Calculated properties

At the r2SCAN meta-GGA level, Sc4FePt3 in P4/mmm, tetragonal shows a unscreened plasma energy of free electrons of 5.94 eV, a least unscreened plasma energy over polarisations of 4.76 eV, a lowest plasmon of 12.53 eV, a plasmonic quality −ε1/ε2 at 633 nm of 0.55, a sunlight absorbed by an opaque piece of 38 % and a daylight through a 10 nm film of 39 %. According to r2SCAN meta-GGA, ScHfFeRu in F-43m, cubic has a unscreened plasma energy of free electrons of 4.12 eV, a lowest plasmon of 12.04 eV, a sunlight absorbed by an opaque piece of 46 %, a daylight through a 10 nm film of 25 % and a mean interband ε2 from 800 to 2500 nm of 26. According to r2SCAN meta-GGA, Sc4BiAsTe2 in P2/m, monoclinic has a unscreened plasma energy of free electrons of 3.28 eV, a least unscreened plasma energy over polarisations of 2.81 eV, a lowest plasmon of 16.38 eV, a sunlight absorbed by an opaque piece of 61 %, a daylight through a 10 nm film of 43 % and a width of hyperbolic range of 0.00 eV. According to r2SCAN meta-GGA, La2Ir2Al3 in C2/m, monoclinic has a unscreened plasma energy of free electrons of 3.75 eV, a least unscreened plasma energy over polarisations of 2.77 eV, a lowest plasmon of 13.81 eV, a plasmonic quality −ε1/ε2 at 633 nm of 0.09, a sunlight absorbed by an opaque piece of 44 % and a daylight through a 10 nm film of 33 %. At the r2SCAN meta-GGA level, W2Rh9Ga in P4/mmm, tetragonal shows a unscreened plasma energy of free electrons of 4.59 eV, a least unscreened plasma energy over polarisations of 3.81 eV, a sunlight absorbed by an opaque piece of 33 %, a daylight through a 10 nm film of 7 %, a width of hyperbolic range of 0.00 eV and a mean interband ε2 from 800 to 2500 nm of 52. According to r2SCAN meta-GGA, BaRhIrGa2 in P4/nmm, tetragonal has a unscreened plasma energy of free electrons of 3.49 eV, a least unscreened plasma energy over polarisations of 2.64 eV, a lowest plasmon of 11.77 eV, a plasmonic quality −ε1/ε2 at 633 nm of 0.03, a sunlight absorbed by an opaque piece of 42 % and a daylight through a 10 nm film of 22 %. At the r2SCAN meta-GGA level, YGaSn2 in P4/mmm, tetragonal shows a unscreened plasma energy of free electrons of 6.30 eV, a least unscreened plasma energy over polarisations of 5.20 eV, a lowest plasmon of 13.85 eV, a plasmonic quality −ε1/ε2 at 633 nm of 0.70, a sunlight absorbed by an opaque piece of 25 % and a daylight through a 10 nm film of 15 %. At the r2SCAN meta-GGA level, Ba5LaPd4 in C2/m shows a unscreened plasma energy of free electrons of 2.33 eV, a least unscreened plasma energy over polarisations of 2.28 eV, a lowest plasmon of 6.58 eV, a plasmonic quality −ε1/ε2 at 633 nm of 0.05, a sunlight absorbed by an opaque piece of 52 % and a daylight through a 10 nm film of 42 %. At the r2SCAN meta-GGA level, ScCoGe in P4/nmm shows a unscreened plasma energy of free electrons of 2.73 eV, a least unscreened plasma energy over polarisations of 2.60 eV, a lowest plasmon of 16.69 eV, a sunlight absorbed by an opaque piece of 50 %, a daylight through a 10 nm film of 29 % and a width of hyperbolic range of 0.00 eV. At the r2SCAN meta-GGA level, MnFe4IrSi2 in P-4m2, tetragonal shows a unscreened plasma energy of free electrons of 4.85 eV, a least unscreened plasma energy over polarisations of 4.26 eV, a lowest plasmon of 20.98 eV, a sunlight absorbed by an opaque piece of 42 %, a daylight through a 10 nm film of 20 % and a width of hyperbolic range of 0.00 eV. According to r2SCAN meta-GGA, Ca2RhZn in Amm2, orthorhombic has a unscreened plasma energy of free electrons of 3.77 eV, a least unscreened plasma energy over polarisations of 2.98 eV, a lowest plasmon of 6.38 eV, a plasmonic quality −ε1/ε2 at 633 nm of 0.37, a sunlight absorbed by an opaque piece of 42 % and a daylight through a 10 nm film of 33 %. According to r2SCAN meta-GGA, Zr2ZnGa2 in Fdd2, orthorhombic has a unscreened plasma energy of free electrons of 3.49 eV, a least unscreened plasma energy over polarisations of 2.89 eV, a lowest plasmon of 15.78 eV, a sunlight absorbed by an opaque piece of 47 %, a daylight through a 10 nm film of 28 % and a width of hyperbolic range of 0.00 eV. At the r2SCAN meta-GGA level, ZrNb2Sn in Cmcm, orthorhombic shows a unscreened plasma energy of free electrons of 4.09 eV, a least unscreened plasma energy over polarisations of 2.55 eV, a lowest plasmon of 17.85 eV, a sunlight absorbed by an opaque piece of 42 %, a daylight through a 10 nm film of 21 % and a width of hyperbolic range of 0.00 eV. At the r2SCAN meta-GGA level, Ir2ZrIn in Pmmm shows a unscreened plasma energy of free electrons of 5.08 eV, a least unscreened plasma energy over polarisations of 2.33 eV, a lowest plasmon of 14.42 eV, a sunlight absorbed by an opaque piece of 46 %, a daylight through a 10 nm film of 20 % and a width of hyperbolic range of 0.68 eV. According to r2SCAN meta-GGA, HfFePt2 in P4/mmm has a unscreened plasma energy of free electrons of 4.11 eV, a least unscreened plasma energy over polarisations of 3.78 eV, a lowest plasmon of 14.29 eV, a sunlight absorbed by an opaque piece of 45 %, a daylight through a 10 nm film of 16 % and a width of hyperbolic range of 0.00 eV. According to r2SCAN meta-GGA, Pd4AgP in C2/c, monoclinic has a unscreened plasma energy of free electrons of 4.07 eV, a least unscreened plasma energy over polarisations of 3.51 eV, a plasmonic quality −ε1/ε2 at 633 nm of 0.12, a sunlight absorbed by an opaque piece of 41 %, a daylight through a 10 nm film of 29 % and a width of hyperbolic range of 0.00 eV. According to r2SCAN meta-GGA, YRhGe3 in I4mm, tetragonal has a unscreened plasma energy of free electrons of 4.07 eV, a lowest plasmon of 16.71 eV, a plasmonic quality −ε1/ε2 at 633 nm of 0.06, a sunlight absorbed by an opaque piece of 42 %, a daylight through a 10 nm film of 20 % and a width of hyperbolic range of 0.00 eV. According to r2SCAN meta-GGA, RhIrGaAl in F-43m has a unscreened plasma energy of free electrons of 4.81 eV, a lowest plasmon of 19.99 eV, a sunlight absorbed by an opaque piece of 48 %, a daylight through a 10 nm film of 31 % and a mean interband ε2 from 800 to 2500 nm of 22. According to r2SCAN meta-GGA, Gd2In in P63/mmc, hexagonal has a unscreened plasma energy of free electrons of 2.88 eV, a least unscreened plasma energy over polarisations of 2.52 eV, a lowest plasmon of 12.82 eV, a plasmonic quality −ε1/ε2 at 633 nm of 0.02, a sunlight absorbed by an opaque piece of 49 % and a daylight through a 10 nm film of 32 %. At the r2SCAN meta-GGA level, Mg3Pt2Ag in P4/mmm, tetragonal shows a unscreened plasma energy of free electrons of 6.67 eV, a least unscreened plasma energy over polarisations of 6.27 eV, a lowest plasmon of 14.65 eV, a plasmonic quality −ε1/ε2 at 633 nm of 1.3, a sunlight absorbed by an opaque piece of 24 % and a daylight through a 10 nm film of 33 %. At the r2SCAN meta-GGA level, La2Mg4NiAg in Amm2 shows a unscreened plasma energy of free electrons of 3.03 eV, a least unscreened plasma energy over polarisations of 2.41 eV, a lowest plasmon of 10.98 eV, a plasmonic quality −ε1/ε2 at 633 nm of 0.42, a sunlight absorbed by an opaque piece of 37 % and a daylight through a 10 nm film of 23 %. At the r2SCAN meta-GGA level, D019 ZrNi3 in P63/mmc shows a unscreened plasma energy of free electrons of 2.51 eV, a least unscreened plasma energy over polarisations of 2.22 eV, a lowest plasmon of 10.34 eV, a sunlight absorbed by an opaque piece of 40 %, a daylight through a 10 nm film of 13 % and a width of hyperbolic range of 0.00 eV. According to r2SCAN meta-GGA, BaCu3Zn in P21/m, monoclinic has a unscreened plasma energy of free electrons of 3.69 eV, a least unscreened plasma energy over polarisations of 2.20 eV, a lowest plasmon of 7.78 eV, a plasmonic quality −ε1/ε2 at 633 nm of 0.65, a sunlight absorbed by an opaque piece of 38 % and a daylight through a 10 nm film of 35 %. At the r2SCAN meta-GGA level, Nb2PtGa in P4/mmm shows a unscreened plasma energy of free electrons of 5.85 eV, a least unscreened plasma energy over polarisations of 4.84 eV, a lowest plasmon of 14.71 eV, a plasmonic quality −ε1/ε2 at 633 nm of 0.37, a sunlight absorbed by an opaque piece of 33 % and a daylight through a 10 nm film of 20 %.